Computed values

Compound & Functional & Remark & Result \\
\hline
amorphous Si$_{26.4}$Al$_{14.2}$O$_{29.7}$N$_{29.7}$ & r²SCAN+rVV10 & a learned potential made the glass & density 2.967 g/cm3; Young's modulus (Y) 180 GPa; mean number of nearest neighbours around a cation 4.10; average nearest-neighbor bond length 1.750 Å; formation energy -2.02 eV/atom \\
amorphous Si$_{28.2}$B$_{8.6}$Mg$_{2.4}$O$_{38.9}$N$_{21.9}$ & r²SCAN+rVV10 & a learned potential made the glass & density 2.589 g/cm3; Young's modulus (Y) 121 GPa; mean number of nearest neighbours around a cation 3.84; average nearest-neighbor bond length 1.662 Å; formation energy -2.14 eV/atom \\
amorphous iron-molybdenum-phosphorus (68 at.% Fe, 10 at.% Mo and 22 at.% P) & DFT (r2SCAN) & a learned potential made the glass & density 7.383 g/cm3; average number of nearest neighbors per atom 12.1; average nearest-neighbor bond length 2.591 Å; formation energy -0.0922 eV/atom \\
amorphous Si58B24Ge18 oxide & DFT (r2SCAN) & a learned potential made the glass & total dielectric constant (electronic + ionic) 4.26 \\
amorphous In62Zn38 oxide & DFT (r2SCAN) & a learned potential made the glass & total dielectric constant (electronic + ionic) 13.6 \\
amorphous Si$_{27.7}$B$_{7.9}$Al$_{3.3}$Ca$_{2.5}$O$_{26.4}$N$_{32.2}$ & r²SCAN with HSE06's shift & a learned potential made the glass & calculated E$_{Tauc}$ 4.83 eV; refractive index (633 nm) 1.799 \\
amorphous As10Se60S30 & DFT (r2SCAN) & a learned potential made the glass & total dielectric constant (electronic + ionic) 7.63 \\
amorphous germanium-arsenic-antimony-selenium (7 at.% Ge, 19 at.% As, 7 at.% Sb and 67 at.% Se) & r²SCAN+D3 & a learned potential made the glass & formation energy -0.0807 eV/atom \\
amorphous In20As12Te68 & r²SCAN with HSE06's shift & a learned potential made the glass; this method failed a lab check: Tauc gap, between like materials & calculated E$_{Tauc}$ 0.827 eV \\
amorphous Si$_{20.7}$B$_{10.3}$P$_{3.4}$O$_{65.5}$ & r²SCAN+rVV10 & a learned potential made the glass & density 2.194 g/cm3; Young's modulus (Y) 46.6 GPa; mean number of nearest neighbours around a cation 3.72; average nearest-neighbor bond length 1.549 Å; formation energy -2.77 eV/atom \\
amorphous arsenic-antimony-tellurium-selenium (15 at.% As, 40 at.% Sb, 12 at.% Te and 33 at.% Se) & r²SCAN with HSE06's shift & a learned potential made the glass & refractive index (1550 nm) 4.351 \\
amorphous (Hf$_{0.57}$Ti$_{0.43}$)O$_2$ & r²SCAN with HSE06's shift & a learned potential made the glass & calculated E$_{Tauc}$ 4.13 eV; refractive index (633 nm) 2.223 \\
amorphous Zn$_{33.6}$Si$_{6.4}$In$_{5.5}$O$_{54.5}$ & r²SCAN with HSE06's shift & a learned potential made the glass & refractive index (633 nm) 1.948 \\
amorphous germanium-silicon-selenium (29 at.% Ge, 15 at.% Si and 56 at.% Se) & a learned potential & - & density 4.006 g/cm3; number density (ρ$_N$) 34.71 atoms/nm³; average number of nearest neighbors per atom 2.871 \\
amorphous Zr$_{14.3}$La$_{13.9}$Hf$_{10.5}$O$_{42.9}$N$_{18.4}$ & r²SCAN with HSE06's shift & a learned potential made the glass & calculated E$_{Tauc}$ 3.42 eV; refractive index (633 nm) 2.330 \\
amorphous Zn$_{34.1}$Sn$_{9.1}$Mg$_{2.3}$O$_{54.5}$ & r²SCAN with HSE06's shift & a learned potential made the glass & refractive index (633 nm) 2.072 \\
amorphous Ge44Te32Se24 & r²SCAN with HSE06's shift & a learned potential made the glass & refractive index (1550 nm) 4.071 \\
amorphous Al50Hf50 oxynitride with 50% N & DFT (r2SCAN) & a learned potential made the glass & total dielectric constant (electronic + ionic) 15.9 \\
amorphous Si$_{38.7}$Al$_2$O$_{16.6}$N$_{42.6}$ & r²SCAN+rVV10 & a learned potential made the glass & density 2.910 g/cm3; Young's modulus (Y) 209 GPa; mean number of nearest neighbours around a cation 4.02; average nearest-neighbor bond length 1.723 Å; formation energy -1.51 eV/atom \\
amorphous B40Mo31W19Si10 & DFT (r2SCAN) & a learned potential made the glass & density 10.13 g/cm3; formation energy -0.0410 eV/atom \\
amorphous Si$_{18.6}$K$_{10.4}$P$_{8.2}$O$_{62.8}$ & r²SCAN with HSE06's shift & a learned potential made the glass & calculated E$_{Tauc}$ 6.69 eV; refractive index (633 nm) 1.468 \\
amorphous Sb37Si20Ge13Te30 & r²SCAN with HSE06's shift & a learned potential made the glass & refractive index (1550 nm) 4.677 \\
amorphous Si$_{30.6}$B$_{9.1}$O$_{31.4}$N$_{29}$ & r²SCAN+rVV10 & a learned potential made the glass & density 2.485 g/cm3; Young's modulus (Y) 129 GPa; mean number of nearest neighbours around a cation 3.72; average nearest-neighbor bond length 1.642 Å; formation energy -1.85 eV/atom \\
amorphous Ga$_{10.7}$Ge$_{9.3}$Zn$_{8.5}$W$_{7.1}$O$_{64.4}$ & r²SCAN with HSE06's shift & a learned potential made the glass & calculated E$_{Tauc}$ 4.27 eV; refractive index (633 nm) 1.847 \\
amorphous Al-doped SiO$_2$ (15 cation % Al) & hybrid DFT (HSE06) & a learned potential made the glass & calculated gap with tail states 6.17 eV \\
amorphous La$_{19.4}$Zr$_{12.9}$Nb$_{3.6}$O$_{64}$ & r²SCAN+rVV10 & a learned potential made the glass & density 5.862 g/cm3; Young's modulus (Y) 92.3 GPa; mean number of nearest neighbours around a cation 6.61; average nearest-neighbor bond length 2.322 Å; formation energy -3.64 eV/atom \\
amorphous germanium-antimony-selenium-sulfur (12 at.% Ge, 19 at.% Sb, 64 at.% Se and 5 at.% S) & r²SCAN+rVV10 & a learned potential made the glass & density 4.605 g/cm3; Young's modulus (Y) 16.9 GPa; average number of nearest neighbors per atom 2.49; average nearest-neighbor bond length 2.491 Å; formation energy -0.148 eV/atom \\
amorphous germanium-arsenic-antimony-tellurium (9 at.% Ge, 41 at.% As, 11 at.% Sb and 39 at.% Te) & r²SCAN+rVV10 & a learned potential made the glass & density 5.360 g/cm3; Young's modulus (Y) 23.1 GPa; average number of nearest neighbors per atom 2.76; average nearest-neighbor bond length 2.643 Å; formation energy 0.0813 eV/atom \\
amorphous SiSe & r²SCAN with HSE06's shift & a learned potential made the glass & refractive index (1550 nm) 2.543 \\
amorphous Hf$_{24.4}$Ti$_{6.1}$La$_{3.4}$O$_{66.1}$ & DFT (r2SCAN) & a learned potential made the glass & total dielectric constant (electronic + ionic) 20.5 \\
amorphous Hf$_{28.6}$Lu$_{11.7}$O$_{29.9}$N$_{29.9}$ & r²SCAN with HSE06's shift & a learned potential made the glass & calculated E$_{Tauc}$ 3.32 eV; refractive index (633 nm) 2.429 \\
amorphous Si$_{24.6}$Na$_{11.5}$B$_{3.6}$O$_{60.3}$ & r²SCAN with HSE06's shift & a learned potential made the glass & calculated E$_{Tauc}$ 6.18 eV; refractive index (633 nm) 1.485 \\